First-principles data

1. Nb2AsS10 (space group P21212): r2SCAN+D4 volume 26 Å³ per atom